## Nb2SiN (P4/mmm)
GGA-PBEsol results
cell volume per atom: 13.8 Å^3/atom

## β-pyrochlore CsOs2O6, -3% biaxial strain in the (001) plane
PET-OMAD-S (machine-learned potential) results
cell volume per atom: 13.9 Å^3/atom